Relaxed structures from a DFT study of interstitial N near the interface of amorphous HfO2 on amorphous In3GaZn2O8

They can include metastable forms and reference structures, such as a clean host or a free molecule. Learned potentials proposed many of the starting structures, and made any amorphous part.

A periodic cell (Ga10Hf40In30NO160Zn20, charge +1), relaxed in HSE06:
261
Lattice="11 0 0 0 11 0 0 0 26.6804" pbc="T T T"
In 1.704 9.251 0.221
O 4.407 5.649 0.368
O 4.171 0.164 0.585
Ga 0.834 4.121 0.714
O 3.467 8.231 0.673
In 9.643 1.881 0.886
O 10.468 5.524 0.898
Zn 4.82 1.91 1.066
O 0.326 7.869 1.116
O 7.314 9.927 1.121
N 6.344 8.913 1.178
O 7.001 5.596 1.635
In 9.794 9.432 1.762
O 0.822 10.312 1.812
O 1.921 5.095 1.939
O 0.51 2.709 1.951
In 3.631 6.468 2.11
In 4.52 9.629 2.09
Zn 7.19 0.51 2.296
O 9.194 0.369 2.41
In 1.712 1.056 2.45
O 6.305 2.321 2.429
Zn 5.92 4.195 2.353
In 8.905 5.293 2.39
Ga 0.68 6.475 2.356
Zn 6.894 7.519 2.448
O 8.856 7.606 2.373
O 3.458 2.215 2.531
O 9.059 3.217 2.762
O 4.98 7.691 3.126
O 2.055 7.373 3.203
O 3.01 10.489 3.279
Zn 2.979 3.886 3.372
O 4.591 5 3.47
O 5.758 10.776 3.511
O 10.583 5.796 3.668
Zn 4.293 1.001 3.915
In 1.55 9.176 3.919
Zn 7.657 2.499 3.958
In 10.921 3.556 4.027
O 10.418 9.232 3.968
O 0.618 1.372 4.31
O 7.95 5.64 4.307
In 9.895 0.193 4.535
In 9.196 7.455 4.545
O 7.146 8.112 4.658
In 5.534 6.549 4.831
O 7.951 0.704 4.893
O 1.814 3.946 4.865
In 6.558 9.928 5.312
O 3.46 1.371 5.56
O 7.017 3.095 5.691
O 9.753 3.65 5.7
Ga 8.059 4.658 5.88
O 3.706 6.838 5.88
O 1.82 9.13 5.954
In 1.508 1.244 6.291
In 2.526 5.174 6.372
O 6.269 5.484 6.391
O 4.692 9.68 6.361
O 10.657 0.084 6.526
O 9.79 7.931 6.474
Ga 3.345 8.421 6.729
In 7.602 1.415 6.945
Zn 5.467 3.546 6.927
Ga 4.216 0.387 6.951
Zn 0.185 9.179 6.986
O 7.423 10.34 7.159
O 5.553 1.529 7.415
O 8.736 5.305 7.498
O 3.793 4.167 7.583
O 0.93 5.529 7.554
In 10.501 3.972 7.721
O 2.673 0.299 7.905
Ga 9.103 7.06 7.907
O 0.828 2.298 7.961
O 9.049 2.279 8.083
Zn 6.458 5.978 8.219
O 2.971 8.074 8.519
In 10.294 0.576 8.595
O 7.513 7.582 8.708
O 6.333 4.005 8.823
O 0.461 9.74 8.871
Zn 1.381 6.696 9.066
In 7.011 9.667 9.077
O 10.346 7.031 9.268
Zn 5.413 1.302 9.449
Zn 2.081 2.015 9.43
In 2.565 9.887 9.542
In 4.336 4.415 9.623
O 4.957 10.379 9.562
O 7.281 1.193 9.725
O 9.03 10.038 9.721
In 8.014 3.314 9.78
O 10.005 4.22 9.816
O 5.337 6.341 9.809
O 3.973 2.416 9.922
O 2.677 5.652 10.237
Ga 10.468 8.787 10.283
O 10.42 1.21 10.539
In 3.786 7.326 10.736
O 1.254 7.963 10.743
O 2.272 0.489 10.78
Ga 9.768 5.904 10.776
In 6.985 7.056 11.072
O 6.575 9.055 11.108
O 1.632 2.995 11.196
O 7.983 5.266 11.155
In 8.526 0.564 11.256
O 9.136 7.663 11.331
In 10.607 3.035 11.649
O 3.506 9.148 11.552
Ga 5.123 10.124 11.552
O 8.507 2.685 11.783
Zn 0.727 0.374 11.888
In 3.561 1.92 11.968
O 4.043 4.064 12.078
In 2.041 4.817 12.096
O 10.87 5.249 12.148
O 10.79 9.677 12.089
O 5.414 0.871 12.21
O 5.251 6.798 12.48
In 1.328 8.311 12.805
Zn 8.082 4.235 12.892
O 8.014 10.646 12.984
In 9.107 8.782 13.106
O 10.816 1.494 13.198
Ga 4.98 5.126 13.209
O 2.315 6.488 13.377
O 2.626 1.015 13.602
O 6.403 4.122 13.72
O 5.207 9.849 13.652
O 1.209 3.893 13.931
O 10.662 7.543 13.906
O 7.668 7.632 13.969
Zn 5.81 8.02 13.975
Hf 6.401 0.364 14.211
Hf 0.057 5.625 14.35
Zn 3.394 10.359 14.35
O 9.26 4.625 14.365
Hf 1.201 2.03 14.719
O 2.257 8.757 14.684
Zn 9.85 0.696 14.766
O 5.228 1.91 15.031
O 4.362 5.279 14.969
Hf 3.149 6.929 15.338
O 8.162 0.24 15.388
Zn 8.287 6.717 15.503
O 0.577 10.997 15.463
O 10.416 2.419 15.713
Hf 5.878 3.857 15.692
O 4.891 7.978 15.682
O 1.505 5.846 15.87
O 10.017 5.949 16.239
O 5.899 10.763 16.176
O 2.451 2.385 16.291
O 7.553 2.707 16.262
O 7.054 5.364 16.34
O 3.224 10.69 16.298
Hf 9.229 3.905 16.36
Hf 1.446 9.693 16.677
Hf 4.38 1.24 16.798
O 7.68 7.915 17.011
Hf 5.875 8.93 17.236
Hf 7.848 0.842 17.281
O 4.831 3.351 17.318
O 2.555 7.755 17.261
O 10.862 8.247 17.312
O 0.021 4.043 17.628
Hf 0.606 6.333 17.63
O 9.603 10.672 17.823
Hf 1.813 3.131 18.01
O 8.587 4.561 18.201
O 5.988 1.254 18.264
Hf 7.053 5.966 18.332
O 5.318 7.285 18.333
Hf 9.126 8.741 18.286
O 7.309 10.021 18.445
O 9.018 1.951 18.549
O 1.777 10.307 18.526
O 3.36 1.871 18.676
O 2.141 5.039 18.657
O 4.729 9.759 18.764
Hf 3.506 8.084 19.13
O 0.694 1.891 19.15
Hf 5.235 2.94 19.385
Hf 9.953 3.617 19.44
O 6.054 4.735 19.444
O 8.331 7.12 19.422
O 10.669 5.859 19.485
Hf 10.062 0.429 19.692
O 1.502 7.646 19.695
Hf 2.602 0.474 20.008
O 10.14 9.194 19.991
Hf 6.291 0 20.087
O 6.791 2.155 20.525
O 3.683 6.548 20.462
Hf 1.595 5.734 20.558
O 4.573 0.978 20.68
O 8.699 4.497 20.775
O 3.055 9.521 20.772
O 8.272 10.869 20.812
O 0.57 3.977 20.895
O 0.706 0.04 20.958
O 9.74 2.069 21.011
O 4.29 3.622 21.066
Hf 9.361 6.351 21.091
Hf 0.825 8.969 21.207
O 2.361 1.858 21.589
O 6.069 9.732 21.664
O 0.215 6.91 21.879
Hf 0.466 2.221 22.012
Hf 7.527 3.307 21.978
Hf 4.499 5.451 22.015
O 8.113 7.676 21.974
O 6.497 5.044 22.393
O 2.403 5.59 22.427
Hf 8.206 9.626 22.437
Hf 4.222 9.144 22.544
Hf 4.134 2.134 22.592
O 10.301 9.356 22.731
O 2.147 8.493 22.816
O 5.122 7.28 22.858
O 4.091 0.071 23.102
O 8.938 5.51 23.081
O 6.105 2.299 23.209
O 0.513 0.799 23.571
O 8.556 2.789 23.647
O 4.129 4.099 23.569
Hf 7.232 6.67 23.581
O 0.321 3.303 23.734
Hf 1.467 6.819 23.706
O 7.238 8.708 24.117
O 8.717 10.78 24.124
O 3.176 1.925 24.557
Hf 9.622 4.3 24.592
Hf 10.691 10.262 24.568
O 4.105 9.077 24.669
O 0.059 5.861 24.869
O 5.841 5.99 25.021
O 2.977 6.3 24.97
Hf 7.025 2.229 25.087
O 0.616 8.368 25.133
Hf 3.954 0.086 25.161
O 6.027 0.33 25.158
Hf 1.086 1.967 25.157
O 8.483 6.473 25.425
Hf 3.888 4.289 25.512
O 1.956 10.766 25.531
Hf 4.521 7.386 25.688
Hf 7.526 10.06 25.657
O 8.02 3.859 25.851
O 10.76 0.721 26.112
O 5.354 3.005 26.171
O 10.625 3.25 26.187
Hf 10.206 7.159 26.154
O 2.187 3.532 26.257
O 9.439 9.185 26.25
Zn 7.043 5.424 26.42
O 7.989 1.12 26.515
O 6.206 8.527 26.517

A periodic cell (Ga10Hf40In30NO160Zn20, net moment 1 μB), relaxed in HSE06:
261
Lattice="11 0 0 0 11 0 0 0 26.6804" pbc="T T T"
O 6.038 8.202 -0.002
In 1.688 9.284 0.234
O 4.706 4.551 0.541
O 5.075 10.922 0.521
N 4.396 5.854 0.563
Ga 0.786 4.108 0.745
O 3.404 8.264 0.714
O 10.433 5.448 0.882
In 9.558 1.831 0.952
Zn 5.077 1.804 1.111
O 0.294 7.813 1.126
O 7.043 5.459 1.518
O 7.468 9.628 1.473
Zn 6.924 7.562 1.71
In 9.63 9.398 1.808
O 0.545 2.63 1.898
O 1.897 5.096 1.948
O 0.687 10.24 1.85
In 1.835 0.992 1.975
In 4.744 9.52 1.968
Zn 7.193 0.39 2.248
In 3.599 6.615 2.342
O 8.808 7.46 2.303
O 3.55 2.159 2.399
O 6.43 2.349 2.415
Zn 5.855 4.2 2.381
In 8.875 5.259 2.432
Ga 0.662 6.462 2.395
O 9.207 0.422 2.469
O 9.126 3.197 2.786
O 5.301 7.736 2.933
O 3.054 10.447 2.947
Zn 3.023 3.831 3.252
O 1.978 7.404 3.321
O 4.596 5.055 3.55
O 5.742 10.749 3.515
O 10.552 5.783 3.687
In 1.47 9.322 3.743
Zn 4.181 0.87 3.851
Zn 7.678 2.452 3.947
In 10.989 3.463 4.016
O 10.305 9.207 3.951
O 0.661 1.323 4.282
O 7.886 5.617 4.326
In 9.906 0.214 4.515
In 9.161 7.443 4.533
O 1.88 3.975 4.769
In 5.754 6.572 4.767
O 7.953 0.691 4.928
O 7.215 8.095 4.993
In 6.58 9.958 5.307
O 3.449 1.331 5.515
O 7.048 3.09 5.69
O 9.797 3.639 5.686
O 3.779 6.912 5.692
O 1.827 9.34 5.788
Ga 8.096 4.633 5.897
In 1.502 1.13 6.248
In 2.594 5.241 6.241
O 4.701 9.724 6.323
O 6.287 5.475 6.423
O 10.615 0.056 6.522
O 9.875 7.863 6.472
Ga 3.317 8.479 6.537
Ga 4.23 0.415 6.923
Zn 5.487 3.59 6.897
Zn 0.229 9.165 6.927
In 7.609 1.427 6.951
O 7.405 10.371 7.201
O 5.546 1.573 7.413
O 3.806 4.233 7.53
O 8.79 5.271 7.51
O 1.016 5.493 7.507
In 10.572 3.956 7.687
O 2.714 0.3 7.929
O 0.837 2.235 7.935
Ga 9.146 7.028 7.897
O 9.058 2.294 8.092
Zn 6.398 6.029 8.222
O 2.838 8.095 8.281
In 10.298 0.569 8.569
O 7.551 7.551 8.743
O 0.456 9.741 8.836
O 6.322 4.057 8.85
Zn 1.471 6.718 8.983
In 7.022 9.651 9.079
O 10.395 7.013 9.27
Zn 5.413 1.31 9.421
Zn 2.143 1.911 9.356
In 2.593 9.779 9.522
In 4.303 4.452 9.563
O 4.993 10.376 9.585
O 7.276 1.235 9.743
O 9.03 10.03 9.739
In 8.021 3.34 9.757
O 10.046 4.217 9.808
O 3.982 2.441 9.914
O 5.285 6.402 9.86
Ga 10.492 8.785 10.246
O 2.667 5.656 10.268
O 10.423 1.181 10.526
O 1.304 8.027 10.711
O 2.313 0.428 10.756
Ga 9.81 5.896 10.767
In 7.021 7.052 11.001
In 3.797 7.18 11.127
In 8.517 0.564 11.245
O 1.656 2.948 11.21
O 8.021 5.262 11.168
O 6.632 9.061 11.152
O 9.172 7.652 11.332
Ga 5.148 10.112 11.537
In 10.616 3.016 11.575
O 3.551 9.13 11.571
Zn 0.749 0.37 11.845
O 8.523 2.689 11.774
In 3.561 1.899 11.94
O 4.047 4.054 12.126
In 2.04 4.776 12.114
O 10.805 9.68 12.099
O 5.419 0.855 12.241
O 10.888 5.234 12.17
O 5.414 6.751 12.567
In 1.338 8.323 12.786
Zn 8.069 4.208 12.895
O 8.058 10.682 13.018
In 9.132 8.788 13.086
O 10.847 1.514 13.166
O 2.603 6.591 13.198
Ga 4.994 5.088 13.266
O 2.645 1.002 13.606
O 5.206 9.83 13.687
O 6.415 4.09 13.791
O 10.712 7.496 13.87
O 1.248 3.94 13.97
Zn 5.876 8.033 14.031
O 7.741 7.742 14.109
Hf 6.379 0.372 14.209
O 9.217 4.599 14.409
Hf 10.988 5.585 14.366
Zn 3.392 10.352 14.369
Zn 9.806 0.74 14.691
Hf 1.205 2.038 14.689
O 2.235 8.762 14.69
O 4.354 5.291 15.012
O 5.242 1.91 15.084
Hf 3.167 6.976 15.335
O 8.112 0.384 15.389
O 0.527 10.978 15.406
Zn 8.3 6.727 15.58
O 10.445 2.435 15.677
O 4.899 7.981 15.728
Hf 5.865 3.874 15.753
O 1.499 5.933 15.83
O 2.482 2.372 16.244
O 5.874 10.734 16.195
O 10.012 5.938 16.258
O 7.522 2.769 16.36
Hf 9.257 3.871 16.424
O 7.017 5.403 16.387
O 3.161 10.678 16.351
Hf 1.362 9.729 16.662
Hf 4.372 1.208 16.82
O 7.652 7.913 17.093
Hf 7.841 0.882 17.305
O 4.712 3.387 17.342
O 2.534 7.809 17.309
O 10.831 8.252 17.344
Hf 5.847 8.942 17.293
O 0.138 4.097 17.599
Hf 0.617 6.357 17.646
O 9.553 10.651 17.672
Hf 1.996 3.258 17.939
O 8.656 4.615 18.232
O 5.979 1.262 18.28
O 9.22 2.014 18.331
Hf 9.093 8.782 18.345
Hf 7.101 5.993 18.359
O 5.317 7.305 18.417
O 7.283 10.038 18.52
O 1.38 10.587 18.5
O 3.386 1.841 18.667
O 2.183 5.16 18.694
O 4.612 9.782 18.755
O 0.859 2.057 19.07
Hf 3.501 8.058 19.196
Hf 10.493 0.491 19.308
Hf 5.238 2.961 19.389
Hf 10.066 3.635 19.449
O 6.099 4.723 19.401
O 10.682 5.838 19.524
O 8.362 7.152 19.497
O 1.474 7.693 19.764
O 10.156 9.376 19.943
Hf 2.611 0.509 20.045
Hf 6.255 10.972 20.167
O 6.803 2.207 20.491
Hf 1.535 5.747 20.624
O 3.675 6.59 20.568
O 4.557 1.022 20.732
O 9.903 1.919 20.767
O 8.747 4.438 20.785
O 2.972 9.567 20.78
O 0.752 0.08 21.005
O 4.282 3.695 21.039
O 0.559 3.956 20.995
O 8.004 10.827 21.052
Hf 9.302 6.326 21.172
Hf 0.729 9.002 21.266
O 2.324 1.893 21.57
O 5.841 9.623 21.712
O 0.133 6.938 21.899
Hf 7.445 3.39 21.954
Hf 0.407 2.099 22.06
Hf 4.442 5.524 22.114
O 8.008 7.611 22.072
O 6.435 5.146 22.364
Hf 4.104 2.166 22.539
O 2.333 5.623 22.493
Hf 7.957 9.579 22.57
Hf 4.047 9.228 22.703
O 10.094 9.352 22.76
O 2.034 8.539 22.864
O 8.876 5.413 23.098
O 3.991 0.165 23.196
O 6.115 2.264 23.158
O 4.836 7.323 23.219
O 8.696 2.659 23.379
O 4.109 4.061 23.497
O 0.545 0.642 23.7
O 0.295 3.204 23.784
Hf 7.248 6.583 23.761
Hf 1.455 6.83 23.819
O 8.507 10.906 24.2
O 7.217 8.56 24.305
O 3.048 2.03 24.476
Hf 9.613 4.186 24.56
Hf 10.376 10.221 24.602
O 6.111 0.029 24.849
Hf 7.315 1.718 24.776
O 10.98 5.874 24.846
O 3.908 9.257 24.846
O 5.79 5.798 25.041
O 2.859 6.263 25.089
O 0.578 8.483 25.217
Hf 4.144 0.319 25.282
Hf 1.031 1.882 25.269
Hf 3.844 3.849 25.408
O 8.468 6.233 25.498
O 7.917 3.53 25.585
Hf 4.515 7.375 25.563
O 5.136 2.321 25.887
Hf 7.224 9.797 26.073
O 10.738 0.541 26.155
O 10.513 3.134 26.212
O 2.067 3.503 26.244
Hf 10.155 7.102 26.221
O 9.252 9.049 26.201
Zn 7.01 5.035 26.352
O 2.35 0.366 26.466
O 7.862 0.92 26.649

A periodic cell (Ga10Hf40In30NO160Zn20, net moment 1 μB), relaxed in HSE06:
261
Lattice="11 0 0 0 11 0 0 0 26.6804" pbc="T T T"
O 7.906 0.913 0.002
In 1.781 9.202 0.245
N 4.173 5.362 0.408
O 5.182 10.838 0.493
O 4.925 4.282 0.653
O 3.505 8.177 0.705
Ga 0.846 4.064 0.753
O 10.487 5.407 0.893
In 9.615 1.814 0.972
Zn 5.206 1.724 1.109
O 0.406 7.748 1.126
O 7.485 9.6 1.539
O 7.109 5.447 1.553
Zn 7.008 7.532 1.7
In 9.71 9.388 1.825
In 1.921 0.931 1.897
O 0.616 2.57 1.895
O 0.772 10.176 1.859
O 1.943 5.028 1.98
In 4.836 9.464 1.978
In 3.688 6.506 2.181
O 8.906 7.441 2.26
Zn 7.275 0.34 2.37
O 3.624 2.1 2.377
In 8.958 5.241 2.435
Ga 0.756 6.432 2.425
O 9.287 0.388 2.492
O 6.506 2.279 2.465
Zn 5.984 4.144 2.464
O 9.2 3.176 2.791
O 5.343 7.632 2.873
O 3.129 10.389 2.931
Zn 3.09 3.757 3.274
O 2.128 7.352 3.278
O 4.637 5.02 3.518
O 5.782 10.685 3.562
O 10.624 5.782 3.709
Zn 4.227 0.827 3.839
In 1.581 9.247 3.77
Zn 7.783 2.421 3.974
In 0.046 3.432 4.025
O 10.4 9.167 3.964
O 0.691 1.332 4.321
O 7.945 5.598 4.308
In 9.985 0.166 4.546
In 9.216 7.422 4.531
In 5.767 6.546 4.743
O 1.94 3.918 4.792
O 8.023 0.647 4.935
O 7.248 8.064 4.948
In 6.629 9.916 5.352
O 3.496 1.306 5.496
O 7.098 3.061 5.684
O 9.836 3.643 5.688
O 3.847 6.872 5.775
O 1.888 9.197 5.831
Ga 8.128 4.621 5.883
In 1.547 1.222 6.261
In 2.627 5.213 6.253
O 6.318 5.434 6.384
O 4.748 9.691 6.376
O 9.889 7.889 6.47
O 10.694 0.05 6.551
Ga 3.391 8.427 6.63
Ga 4.263 0.4 6.915
Zn 5.519 3.56 6.887
Zn 0.273 9.159 6.937
In 7.645 1.411 6.954
O 7.461 10.356 7.217
O 5.584 1.55 7.412
O 3.829 4.18 7.527
O 8.799 5.296 7.493
O 1.031 5.51 7.489
In 10.572 3.976 7.7
O 2.729 0.325 7.894
O 0.862 2.282 7.946
Ga 9.148 7.059 7.89
O 9.084 2.283 8.097
Zn 6.482 5.994 8.18
O 2.964 8.082 8.43
In 10.33 0.562 8.588
O 7.558 7.57 8.726
O 6.36 4.02 8.829
O 0.506 9.722 8.859
Zn 1.419 6.691 9
In 7.049 9.672 9.104
O 10.389 7.017 9.263
Zn 5.435 1.317 9.432
Zn 2.115 2.012 9.405
In 2.614 9.896 9.495
In 4.347 4.43 9.557
O 4.983 10.389 9.581
O 9.069 10.034 9.744
O 7.299 1.192 9.753
In 8.042 3.317 9.771
O 10.039 4.228 9.809
O 5.339 6.369 9.768
O 3.998 2.439 9.92
O 2.695 5.64 10.224
Ga 10.51 8.776 10.266
O 10.443 1.212 10.53
In 3.782 7.325 10.718
O 1.288 7.928 10.746
O 2.295 0.489 10.757
Ga 9.791 5.905 10.773
In 6.996 7.049 11.024
O 6.6 9.057 11.135
O 1.649 3 11.193
O 8.003 5.268 11.166
In 8.561 0.57 11.271
O 9.156 7.66 11.321
O 3.519 9.149 11.527
Ga 5.13 10.128 11.549
In 10.62 3.045 11.625
O 8.52 2.7 11.787
Zn 0.752 0.375 11.876
In 3.554 1.936 11.956
O 4.028 4.066 12.121
In 2.04 4.829 12.095
O 10.81 9.673 12.077
O 5.41 0.883 12.225
O 10.872 5.249 12.164
O 5.252 6.8 12.459
In 1.317 8.301 12.8
Zn 8.085 4.238 12.913
O 8.044 10.668 13.02
In 9.106 8.781 13.089
O 10.801 1.506 13.17
Ga 4.966 5.146 13.227
O 2.27 6.482 13.424
O 2.6 1.002 13.573
O 5.174 9.855 13.648
O 6.403 4.17 13.759
O 1.206 3.902 13.939
O 10.651 7.542 13.914
Zn 5.802 8.029 13.942
O 7.666 7.683 14.017
Hf 6.347 0.409 14.194
Zn 3.361 10.365 14.35
O 9.254 4.63 14.406
Hf 0.055 5.629 14.379
Zn 9.774 0.742 14.722
Hf 1.175 2.038 14.691
O 2.225 8.773 14.684
O 4.33 5.328 14.981
O 5.22 1.951 15.057
O 8.054 0.451 15.381
Hf 3.097 6.968 15.378
O 0.471 10.954 15.391
Zn 8.295 6.74 15.528
O 10.431 2.441 15.696
Hf 5.841 3.922 15.724
O 4.862 7.986 15.661
O 1.5 5.847 15.941
O 2.457 2.425 16.224
O 5.825 10.776 16.158
O 10.014 5.987 16.258
O 3.095 10.758 16.299
O 7.5 2.826 16.355
Hf 9.259 3.911 16.417
O 6.976 5.461 16.365
Hf 1.355 9.748 16.661
Hf 4.33 1.259 16.811
O 7.623 7.959 17.037
Hf 5.784 8.947 17.183
Hf 7.768 0.944 17.305
O 4.709 3.412 17.308
O 2.479 7.851 17.304
O 10.781 8.316 17.383
O 0.081 4.12 17.629
Hf 0.609 6.442 17.688
O 9.45 10.704 17.657
Hf 1.953 3.333 17.91
O 8.604 4.663 18.222
O 5.923 1.286 18.291
O 9.194 2.074 18.298
Hf 7.066 6.043 18.33
Hf 9.016 8.831 18.328
O 5.291 7.409 18.421
O 4.479 9.904 18.534
O 7.2 10.041 18.512
O 1.262 10.688 18.464
O 3.34 1.931 18.652
O 2.146 5.176 18.74
O 0.854 2.133 19.124
Hf 10.444 0.571 19.238
O 5.969 4.841 19.334
Hf 5.234 3.022 19.393
Hf 3.574 8.167 19.359
Hf 10 3.688 19.453
O 10.65 5.881 19.528
O 8.329 7.206 19.491
O 1.461 7.724 19.745
Hf 2.469 0.669 20.027
O 10.005 9.505 19.982
Hf 5.892 10.706 20.03
O 6.794 2.429 20.491
Hf 1.501 5.786 20.647
O 3.6 6.589 20.629
O 4.487 1.039 20.687
O 9.794 1.954 20.75
O 2.692 9.717 20.721
O 8.685 4.513 20.77
O 5.06 9.067 20.938
O 0.62 0.192 20.994
O 0.467 4 21.041
O 4.258 3.712 21.077
Hf 9.27 6.364 21.146
Hf 0.679 9.085 21.191
O 7.308 10.631 21.4
O 2.273 1.938 21.644
O 0.087 7.002 21.874
Hf 7.452 3.44 22.005
Hf 0.321 2.141 22.059
O 8.007 7.621 22.116
Hf 4.399 5.513 22.156
O 6.4 5.186 22.396
Hf 4.119 2.162 22.539
O 2.281 5.653 22.541
Hf 3.903 9.182 22.615
Hf 8.159 9.545 22.735
O 1.965 8.6 22.827
O 10.178 9.4 22.808
O 4.128 0.105 23.116
O 8.845 5.377 23.118
O 6.121 2.317 23.206
O 4.812 7.352 23.263
O 8.749 2.627 23.399
O 4.072 4.072 23.56
O 0.571 0.66 23.719
O 0.332 3.22 23.81
Hf 7.256 6.563 23.789
Hf 1.374 6.891 23.811
O 7.287 8.566 24.33
O 8.611 10.91 24.303
O 3.117 1.95 24.476
Hf 9.636 4.173 24.581
Hf 10.475 10.258 24.703
Hf 7.339 1.709 24.794
O 3.916 9.259 24.831
O 6.192 10.979 24.822
O 10.951 5.889 24.856
O 5.784 5.786 25.083
O 2.756 6.562 25.126
Hf 4.222 0.272 25.243
Hf 1.104 1.905 25.248
O 0.573 8.501 25.247
Hf 3.98 3.796 25.492
O 8.47 6.245 25.534
Hf 4.511 7.423 25.499
O 7.938 3.529 25.601
O 5.244 2.205 25.863
Hf 7.25 9.805 26.142
O 10.844 0.564 26.215
O 10.564 3.13 26.222
O 2.157 3.463 26.26
Hf 10.17 7.086 26.279
O 9.292 9.055 26.289
Zn 7.053 5.044 26.386
O 2.445 0.285 26.471
O 6.074 8.16 26.674
